Calculated properties

formula; space group; theory; conduction-band effective mass [m_0]
CaTaNbO6; Cm; rMGGAC; 1.51
CsAuTe2Se; C2/c; r2SCAN+D4+SOC; 0.86